{"compound": "Ni5Cu3In4", "space_group": "P3m1, no. 156", "system": "Pb_In defect (next to 3 Cu, 3 In and 8 Ni), 1 in 12", "method": "HSE06", "density of states within about 0.4 eV of the Fermi level [states/eV per atom]": 0.365}
{"compound": "CaMg5Ga2", "space_group": "Immm, no. 71", "system": "Cd_Ga defect, 1 in 6", "method": "AM05", "density of states within about 0.4 eV of the Fermi level [states/eV per atom]": 0.354}
{"compound": "BaTa4O6", "space_group": "P4/mmm, no. 123", "system": "Zr_Ba defect, 1 in 4", "method": "GAM", "remark": "doubtful: a missing or small moment may come from starting with too little spin, or none", "density of states within about 0.4 eV of the Fermi level [states/eV per atom]": 0.283}
{"compound": "La2Ir4RhGe3", "space_group": "P-4m2, no. 115", "system": "neutral V_La defect, 30-atom cell", "method": "HSE06", "density of states within about 0.4 eV of the Fermi level [states/eV per atom]": 0.410}
{"compound": "Hf3AlC2 MAX phase", "space_group": "P63/mmc, no. 194", "system": "neutral V_Al defect, 36-atom cell", "method": "WC", "density of states within about 0.4 eV of the Fermi level [states/eV per atom]": 0.331}
{"compound": "NbMo4SSe9", "system": "neutral Mo_Se defect (site 2 of 5) in a sheet, 30-atom cell", "method": "PBEsol", "density of states within about 0.4 eV of the Fermi level [states/eV per atom]": 0.135}
{"compound": "SrCu2Al3", "space_group": "Cmcm, no. 63", "method": "r²SCAN", "density of states within about 0.4 eV of the Fermi level [states/eV per atom]": 0.214}
{"compound": "Mg6Sc6ZrTi2", "space_group": "Fmmm, no. 69", "method": "PBEsol", "density of states within about 0.4 eV of the Fermi level [states/eV per atom]": 0.924, "energy of mixing from Mg2Sc2Zr and Mg2Sc2Ti in the I4/mmm structure [meV/atom]": 3.644}
{"compound": "PdAg15", "space_group": "P-6m2, no. 187", "system": "neutral Ag_i defect, 32-atom cell", "method": "PBEsol", "density of states within about 0.4 eV of the Fermi level [states/eV per atom]": 0.294}
{"compound": "Au5Ag2Cu", "space_group": "C2/m", "system": "neutral Cu interstitial, 32-atom cell", "method": "r²SCAN", "density of states within about 0.4 eV of the Fermi level [states/eV per atom]": 0.278}
{"compound": "K3Na3Nb8P5O35", "space_group": "R32", "system": "Cl substituting for O (site 6 of 7), 1 in 35", "method": "LDA", "density of states within about 0.4 eV of the Fermi level [states/eV per atom]": 0.168}
{"compound": "Cr3Si-type Mo3Sn", "system": "Ti_Sn defect, 1 in 8", "method": "r²SCAN", "density of states within about 0.4 eV of the Fermi level [states/eV per atom]": 0.563}